formula	symmetry	system	observed	theory	remark	result
orthorhombic ZnCd2SSe2	Cmc21	Ga(Zn) defect, substituted fraction x = 1/6	-	r2SCAN+D3(BJ)	-	calculated widest gap near the Fermi level 1.358 eV; calculated gap between filled and empty levels 0.000 eV
cubic OsMoTa2	Fm-3m	-	-	PBEsol+DMFT	-	largest lasting moment of a d shell in the paramagnet 0.000 μB; largest instantaneous moment of a d shell 1.658 μB; mass enhancement of the quasiparticles 1.027
tetragonal CaLa2CBi	P4/mmm	-	-	optB86b-vdW	-	density of states within about 0.4 eV of the Fermi level 0.549 states/eV per atom
tetragonal Zn3Au2Rh	P4/mmm	-	-	rev-vdW-DF2	-	density of states within about 0.4 eV of the Fermi level 0.275 states/eV per atom
rhombohedral HgCd2Se3	R3	neutral V(Cd) defect (site 2 of 2), calculated in a cell of 24 atoms	-	r2SCAN+D3(BJ)	doubtful: the moment doesn't fit the electron count, so bands are partly filled on this k-mesh	net spin moment of the cell 1.186 μB; largest spin moment on one atom 0.166 μB
orthorhombic PtPd2Ge2	Cmc21	-	-	r²SCAN	-	volume 15.9 Å³ per atom
Ta3Ru	P4/mmm	Ag substituting for Ru, 1 in 8	-	v2-sregTM	-	density of states within about 0.4 eV of the Fermi level 0.591 states/eV per atom
tetragonal ZnCaBa	P4/nmm	(110) surface plane, thickness t = 5.4 Å	-	HSE12s	doubtful: it includes the strain energy of another functional's geometry	surface energy 0.41 J/m²
trigonal CuAg8	P-3m1	neutral Cu(Ag) defect (site 4 of 4), calculated in a cell of 36 atoms	-	r2SCAN+SOC	-	density of states within about 0.4 eV of the Fermi level 0.256 states/eV per atom
cubic NiCr3	Pm-3n	Au(Ni) defect, substituted fraction x = 1/8	-	PBEsol	-	substitution energy 1.10 eV
tetragonal IrCs2Cl4Br2	I4/mmm	(100) surface plane, thickness t = 7.4 Å	-	N12	-	density of states within about 0.2 eV of the Fermi level 0.869 states/eV per atom; spin polarisation near the Fermi level -85.16 %; largest spin moment on one atom 0.579 μB
hexagonal VCaGe3	P63/mmc	(10-10) surface plane, thickness t = 15.9 Å	-	r²SCAN	-	mean distance to the nearest neighbour 2.630 Å; distance between the film's outermost nuclei 14.92 Å; shortest distance between two atoms 2.514 Å
tetragonal GaIn8Ca2	P4/mmm	-	-	mBEEF	-	density of states within about 0.4 eV of the Fermi level 0.437 states/eV per atom
CuHfNS	R-3m	(11-20) surface, 7.2 Å film	-	r2SCAN+D3(BJ)-ATM	-	surface energy 1.33 J/m²
tetragonal Y2SiSe	I41/amd	(110) surface plane, thickness t = 8.1 Å	-	PBEsol	doubtful	density of states within about 0.2 eV of the Fermi level 0.412 states/eV per atom
rhombohedral LN	R3c	-	band gap 4.0 eV (trigonal)	HSE06	-	calculated widest gap near the Fermi level 5.042 eV; calculated gap between filled and empty levels 5.042 eV